{"formula": "amorphous In-Zn oxide (In:Zn = 1:2)", "case": "nearest metal to an H on metal at interstitial H (charge -1)", "xc": "r2SCAN ΔSCF", "remark": "not checked against measurements; a learned potential made the glass; without the cell's charged background, about 0.2 eV higher per unit of positive charge; most sites probably have a lower form", "mean In 3d core-level binding-energy shift over 4 In sites (relative to the In mean in the defect-free film) [eV]": -0.17, "lower end of the range of In 3d binding-energy shifts ΔEb at 4 In sites (zero at the In mean of the film without defects) [eV]": -0.33, "highest In 3d core-level shift among 4 In sites, relative to the mean In 3d binding energy of the defect-free film [eV]": 0.10}
{"formula": "a-In-Ga-O (cation ratio In:Ga = 2:1)", "case": "In atom (with a share of the trapped electrons; neighbours O at 2.12, 2.14, 2.20, 2.24 and 2.36 Å; nearest metal Ga at 3.08 Å; 2.83 Å from the defect) at interstitial H (charge -1; as a hydroxyl; nearest metals In at 2.5 Å, Ga at 2.7 Å, In at 2.8 Å, In at 2.8 Å and Ga at 2.9 Å)", "xc": "r2SCAN ΔSCF", "remark": "not checked against measurements; a learned potential made the glass; it may ionize in a larger cell; metals trap two of the electrons, and in HSE06 such forms are almost never as stable as charge +1; includes a lasting rearrangement of the glass; without the cell's charged background, about 0.2 eV higher per unit of positive charge", "In 3d core-level shift (CLS) from the mean In binding energy in the pristine film [eV]": -0.17}
{"formula": "amorphous InGaZnO₄ quenched at 3 K/ps", "case": "In atom (neighbours O at 2.13, 2.16, 2.18 and 2.19 Å; H at 1.78 Å; nearest metal Zn at 3.13 Å; 1.78 Å from the defect) at interstitial H (charge -1; as H on metal; nearest metals In at 1.8 Å, Zn at 2.5 Å, Ga at 2.9 Å, In at 3.1 Å and Ga at 3.1 Å)", "xc": "r2SCAN ΔSCF", "remark": "not checked against measurements; a learned potential made the glass; usually not the lowest form at this charge; includes a lasting rearrangement of the glass; without the cell's charged background, about 0.2 eV higher per unit of positive charge", "In 3d core-level shift (CLS) from the mean In binding energy in the pristine film [eV]": -0.24}
{"formula": "amorphous In-Ga oxide (In:Ga = 1:2)", "case": "In atom (with a share of the trapped electrons; neighbours O at 2.18, 2.20, 2.35 and 2.49 Å; nearest metal In at 2.78 Å; 4.08 Å from the defect) at interstitial H (charge -1; as a hydroxyl; nearest metals Ga at 2.3 Å, Ga at 2.5 Å, Ga at 2.5 Å, Ga at 2.6 Å and In at 3.0 Å)", "xc": "HSE06 ΔSCF on r2SCAN geometries", "remark": "not checked against measurements; a learned potential made the glass; metals trap two of the electrons, and in HSE06 such forms are almost never as stable as charge +1; includes a lasting rearrangement of the glass; without the cell's charged background, about 0.2 eV higher per unit of positive charge", "In 3d core-level shift (CLS) from the mean In binding energy in the pristine film [eV]": -0.59}
{"formula": "amorphous In-Ga oxide (In:Ga = 3:1)", "case": "In atom (neighbours O at 2.06, 2.16, 2.23 and 2.27 Å; H at 1.87 Å; nearest metal In at 3.13 Å; 1.87 Å from the defect) at an O vacancy with one H 2.3 Å away (charge -1; as H on metal; the missing O was bonded to 3 In; the metals nearest to the vacant site are In at 1.3 Å, In at 2.0 Å, In at 2.5 Å, In at 3.7 Å and In at 3.8 Å)", "xc": "HSE06 ΔSCF on r2SCAN geometries", "remark": "not checked against measurements; a learned potential made the glass; the structure isn't a minimum in HSE06; it may ionize in a larger cell; metals trap two of the electrons, and in HSE06 such forms are almost never as stable as charge +1; without the cell's charged background, about 0.2 eV higher per unit of positive charge", "In 3d core-level shift (CLS) from the mean In binding energy in the pristine film [eV]": 0.05}
{"formula": "amorphous In₃GaZn₂O₈ with an amorphous Al₂O₃ overlayer", "case": "In atom (bonded to 5 O at 2.00 to 2.36 Å; 2.2 Å from the defect's centre; 0.2 Å into the amorphous Al2O3 from the interface) at an O vacancy (charge +2; 1.1 Å into the amorphous In3GaZn2O8 from the interface) in a stack", "xc": "r2SCAN ΔSCF on HSE06 geometries", "remark": "atoms' shifts narrowly missed their lab check; one small model of the interface; includes a wider rearrangement of the stack; includes this model's interface dipole", "In 3d chemical shift from the average binding energy in the bulk-like region of the amorphous In₃GaZn₂O₈ in the absence of the defect [eV]": 1.00}
{"formula": "monoclinic hafnium oxide", "case": "complex of substitutional In on the Hf site and substitutional Zr on the Hf site (In_Hf–Zr_Hf), charge -1, atom: In with 7 O at 2.10 to 2.39 Å, part of the defect", "xc": "r2SCAN ΔSCF", "remark": "such values missed their lab check, which had only other elements", "In 3d BE shift referenced to the indium-on-hafnium defect with charge -1 [eV]": 0.02, "In 3d initial-state CLS vs. In_Hf (q = -1) [eV]": 0.02, "final-state contribution to the In 3d core-level shift relative to In on the Hf site in charge state -1 [eV]": 0.00}
{"formula": "amorphous InGaZnO₄ with an amorphous SiO₂ overlayer", "case": "In atom (bonded to 5 O at 2.08 to 2.20 Å; 3.4 Å from the defect's centre; 6.4 Å into the amorphous InGaZnO4 from the other interface) at an O vacancy with added 2 H (charge +4; 6.0 Å into the amorphous InGaZnO4 from the interface) in a stack", "xc": "HSE06 ΔSCF", "remark": "atoms' shifts narrowly missed their lab check; one small model of the interface; includes a wider rearrangement of the stack; an unsure alignment; the passivant doesn't stay bonded at the defect", "In 3d chemical shift from the average binding energy in the bulk-like region of the amorphous InGaZnO₄ in the absence of the defect [eV]": 1.00}
{"formula": "amorphous InGaZn₄O₇ with an amorphous Al₂O₃ overlayer", "case": "added In atom (bonded to 5 O at 2.02 to 2.32 Å; 2.1 Å into the amorphous Al2O3 from the interface) at In on Al's site (charge 0; 2.1 Å into the amorphous Al2O3 from the interface) in a stack", "xc": "r2SCAN ΔSCF on HSE06 geometries", "remark": "atoms' shifts narrowly missed their lab check; one small model of the interface; includes this model's interface dipole", "In 3d chemical shift from the average binding energy in the bulk-like region of the amorphous InGaZn₄O₇ in the absence of the defect [eV]": 0.33}
{"formula": "zinc-blende InP", "sg": "F-43m", "case": "Hg on In's site, charge -1, atom: In with 4 P at 2.53 to 2.57 Å, 4.2 Å from the defect", "xc": "r2SCAN ΔSCF", "remark": "such values missed their lab check, which had only other elements; one k-point can split like atoms by about 0.3 eV", "change in indium 3d binding energy from its perfect-crystal value [eV]": -0.30, "initial-state contribution to the In 3d core-level shift relative to the perfect crystal [eV]": -0.29, "screening contribution to the In 3d binding-energy shift with respect to the pristine crystal [eV]": -0.01}
{"formula": "amorphous In-Ga-Zn oxide (In:Ga:Zn = 1:3:6)", "case": "In atom (with a share of the trapped electrons; neighbours O at 2.07, 2.18, 2.27 and 2.44 Å; nearest metal Ga at 2.59 Å; 2.16 Å from the defect) at an O vacancy holding one H (charge -1; as H on metal; the missing O was bonded to 1 In, 1 Ga and 2 Zn; nearest metals Zn at 1.9 Å, Zn at 2.0 Å, Ga at 2.0 Å, In at 2.2 Å and Zn at 2.8 Å)", "xc": "LAK ΔSCF on r2SCAN geometries", "remark": "not checked against measurements; a learned potential made the glass; it may ionize in a larger cell; metals trap two of the electrons, and in HSE06 such forms are almost never as stable as charge +1; without the cell's charged background, about 0.2 eV higher per unit of positive charge", "In 3d core-level shift (CLS) from the mean In binding energy in the pristine film [eV]": -0.66}
{"formula": "amorphous In2O3", "case": "In atom (neighbours O at 2.09, 2.13, 2.15, 2.28, 2.31 and 2.35 Å; nearest metal In at 3.16 Å; 2.55 Å from the defect) at interstitial H (charge +1; as a hydroxyl; nearest metals In at 2.6 Å, In at 2.6 Å, In at 2.6 Å, In at 2.7 Å and In at 2.8 Å)", "xc": "HSE06 ΔSCF on r2SCAN geometries", "remark": "not checked against measurements; a learned potential made the glass; without the cell's charged background, about 0.2 eV higher per unit of positive charge", "In 3d core-level shift (CLS) from the mean In binding energy in the pristine film [eV]": 0.63}
{"formula": "a-InGaZnO (In:Ga:Zn = 3:1:1)", "case": "metal with a share of the trapped electrons at an O vacancy (charge 0)", "xc": "LAK ΔSCF on r2SCAN geometries", "remark": "not checked against measurements; a learned potential made the glass; some sites may ionize in a larger cell; some sites aren't minima in HSE06; some sites include a lasting rearrangement of the glass", "mean In 3d core-level binding-energy shift over 39 In sites (relative to the In mean in the defect-free film) [eV]": -0.26, "lower end of the range of In 3d binding-energy shifts ΔEb at 39 In sites (zero at the In mean of the film without defects) [eV]": -0.82, "highest In 3d core-level shift among 39 In sites, relative to the mean In 3d binding energy of the defect-free film [eV]": 0.17, "1-standard-deviation spread of the In 3d XPS chemical shift over the 39 sites at which that atom is indium [eV]": 0.25, "mean shift in In 3d core-electron binding energy (ΔCEBE) across the 6 sites whose first coordination shell is 3 O, measured from the In average in the defect-free film [eV]": -0.15, "mean shift in In 3d core-electron binding energy (ΔCEBE) across the 24 sites whose first coordination shell is 4 O, measured from the In average in the defect-free film [eV]": -0.27}
{"formula": "a-InGaZnO (In:Ga:Zn = 2:1:3)", "case": "random atom, defectless", "xc": "r2SCAN ΔSCF", "remark": "not checked against measurements; a learned potential made the glass", "average In 3d binding energy shift of 14 sites with respect to the In average in the defect-free film [eV]": -0.05, "In 3d binding energy minus its mean over In atoms in the defect-free film, lowest of 14 sites [eV]": -0.70, "In 3d core-level binding energy shift relative to the In average in the defect-free film (maximum over 14 sites) [eV]": 0.31, "In 3d ΔBE spread (1σ over 14 sites) [eV]": 0.29, "mean shift in In 3d core-electron binding energy (ΔCEBE) across the 4 sites whose first coordination shell is 5 O, measured from the In average in the defect-free film [eV]": 0.08, "mean shift in In 3d core-electron binding energy (ΔCEBE) across the 9 sites whose first coordination shell is 6 O, measured from the In average in the defect-free film [eV]": -0.09}
{"formula": "a-In-Zn-O (cation ratio In:Zn = 5:1)", "case": "In atom (neighbours O at 2.07, 2.09, 2.09 and 2.12 Å; nearest metal In at 3.21 Å; 2.21 Å from the defect) at an O vacancy (charge +2; the missing O was bonded to 3 In; nearest metals In at 2.2 Å, In at 2.4 Å, In at 2.7 Å, Zn at 2.9 Å and In at 3.4 Å)", "xc": "LAK ΔSCF on r2SCAN geometries", "remark": "not checked against measurements; a learned potential made the glass; without the cell's charged background, about 0.2 eV higher per unit of positive charge", "In 3d core-level shift (CLS) from the mean In binding energy in the pristine film [eV]": 0.74}
{"formula": "a-InGaZnO (In:Ga:Zn = 10:1:1)", "case": "In atom (neighbours O at 2.09, 2.17, 2.19 and 2.22 Å; H at 1.74 Å; nearest metal In at 3.27 Å; 1.74 Å from the defect) at interstitial H (charge -1; as H on metal; nearest metals In at 1.7 Å, In at 2.0 Å, In at 3.1 Å, In at 3.5 Å and Ga at 3.7 Å)", "xc": "r2SCAN ΔSCF", "remark": "not checked against measurements; a learned potential made the glass; usually not the lowest form at this charge; without the cell's charged background, about 0.2 eV higher per unit of positive charge", "In 3d core-level shift (CLS) from the mean In binding energy in the pristine film [eV]": -0.05}
{"formula": "a-In-Ga-O (cation ratio In:Ga = 1:1)", "case": "metal atom (of those within 4 Å) whose 1s level changes most at interstitial H (charge +1)", "xc": "r2SCAN ΔSCF", "remark": "not checked against measurements; a learned potential made the glass; without the cell's charged background, about 0.2 eV higher per unit of positive charge; some sites include a lasting rearrangement of the glass", "lower end of the range of In 3d binding-energy shifts ΔEb at 19 In sites (zero at the In mean of the film without defects) [eV]": -0.32, "highest In 3d core-level shift among 19 In sites, relative to the mean In 3d binding energy of the defect-free film [eV]": 0.73, "mean shift in In 3d core-electron binding energy (ΔCEBE) across the 13 sites whose first coordination shell is 5 O, measured from the In average in the defect-free film [eV]": 0.37, "mean shift in In 3d core-electron binding energy (ΔCEBE) across the 5 sites whose first coordination shell is 6 O, measured from the In average in the defect-free film [eV]": 0.13}
{"formula": "a-In-Zn-O (cation ratio In:Zn = 2:1)", "case": "In atom (neighbours O at 2.06, 2.07, 2.14, 2.19 and 2.23 Å; nearest metal Zn at 3.04 Å; 2.48 Å from the defect) at an O vacancy (charge +2; the missing O was bonded to 3 In; nearest metals In at 2.0 Å, In at 2.5 Å, In at 3.4 Å, In at 3.5 Å and In at 3.7 Å)", "xc": "HSE06 ΔSCF on r2SCAN geometries", "remark": "not checked against measurements; a learned potential made the glass; without the cell's charged background, about 0.2 eV higher per unit of positive charge", "In 3d core-level shift (CLS) from the mean In binding energy in the pristine film [eV]": 0.14}
{"formula": "amorphous InGaZn₄O₇ with an amorphous HfO₂ overlayer", "case": "In atom (bonded to 4 O at 2.02 to 2.11 Å; 2.4 Å from the defect's centre; 3.8 Å into the amorphous InGaZn4O7 from the interface) at an O vacancy (charge +2; 5.5 Å into the amorphous InGaZn4O7 from the interface) in a stack", "xc": "r2SCAN ΔSCF on HSE06 geometries", "remark": "atoms' shifts narrowly missed their lab check; one small model of the interface; includes a wider rearrangement of the stack", "In 3d chemical shift from the average binding energy in the bulk-like region of the amorphous InGaZn₄O₇ in the absence of the defect [eV]": 0.59}
{"formula": "amorphous InGa₃Zn₂O₈ with an amorphous HfO₂ overlayer", "case": "In atom (bonded to 3 O at 2.04 to 2.13 Å and 1 N at 2.31 Å; bonded to the added N; 5.9 Å into the amorphous InGa3Zn2O8 from the other interface) at an O vacancy with added N (charge +1; 6.7 Å into the amorphous InGa3Zn2O8 from the interface) in a stack", "xc": "HSE06 ΔSCF", "remark": "atoms' shifts narrowly missed their lab check; one small model of the interface; includes a wider rearrangement of the stack", "In 3d chemical shift from the average binding energy in the bulk-like region of the amorphous InGa₃Zn₂O₈ in the absence of the defect [eV]": 0.31}
{"formula": "a-InGaZnO (In:Ga:Zn = 4:1:1)", "case": "In atom (neighbours O at 2.01, 2.12, 2.12, 2.27 and 2.31 Å; nearest metal Zn at 3.01 Å; 2.61 Å from the defect) at an O vacancy (charge +2; the missing O was bonded to 3 In and 1 Ga; nearest metals Ga at 2.3 Å, In at 2.6 Å, In at 2.6 Å, In at 2.6 Å and Zn at 2.7 Å)", "xc": "HSE06 ΔSCF on r2SCAN geometries", "remark": "not checked against measurements; a learned potential made the glass; without the cell's charged background, about 0.2 eV higher per unit of positive charge", "In 3d core-level shift (CLS) from the mean In binding energy in the pristine film [eV]": 0.66}